{"compound": "SnGe2N4", "space_group": "R-3m, rhombohedral", "system": "wavelength: 355, thickness: 2000, diameter: 50, bias: 3, gap: HSE06, bands: semilocal, electron mobility: 294", "method": "AMSET (on r2SCAN's bands)", "remark": "with an input set by hand", "mobility of holes in the photodiode [cm²/(V s)]": 44.1}
{"compound": "NbMoF8", "space_group": "Cmmm", "method": "r2SCAN+U+rVV10", "volume [Å³/atom]": 12.4}
{"compound": "Ti3Be2Ge2", "space_group": "Immm, orthorhombic", "method": "r2SCAN", "calculated band gap [eV]": 0.00}
{"compound": "In4Ge4O13F", "space_group": "F-43m, cubic", "method": "r2SCAN+rVV10", "calculated band gap [eV]": 0.00}
{"compound": "Mn5Fe2", "space_group": "Cmmm", "system": "double counting: fixed, bands: r2scan, kelvin: 600", "method": "r2SCAN+DMFT at 600 K with a fixed double counting, paramagnetic, with an assumed rate for phonons", "resistivity at 600 K by DMFT [μΩ cm]": 102, "Seebeck coefficient at 600 K by DMFT [μV/K]": -7}
{"compound": "Hg3Mo8Se16", "space_group": "R3m", "method": "r2SCAN+rVV10", "net moment [μB/atom]": 0.00}
{"compound": "SrNiH3", "space_group": "Pm-3m", "method": "r2SCAN", "lowest optical vibration at Γ [cm⁻¹]": 157, "highest vibration at Γ, without the longitudinal shift [cm⁻¹]": 1056}
{"compound": "Mn5H2F8", "space_group": "C2/m, monoclinic", "method": "r2SCAN+U", "highest vibration at Γ, without the longitudinal shift [cm⁻¹]": 1113}
{"compound": "La4Ti3O12", "space_group": "R-3", "method": "PBEsol, of the electrons alone, at long wavelengths", "refractive index": 2.470, "birefringence": 0.163}
{"compound": "Be2PH", "space_group": "I-42d", "system": "(100) surface", "method": "r2SCAN", "remark": "perhaps lowered by a distortion", "surface energy [J/m2]": 0.17}
{"compound": "AgBe3AlO5", "space_group": "R3m", "method": "HSE06", "calculated least direct gap [eV]": 4.06}
{"compound": "BaIn2Se4", "space_group": "Fddd", "method": "HSEsol, of the electrons alone, at long wavelengths", "birefringence": 0.283, "refractive index": 2.383}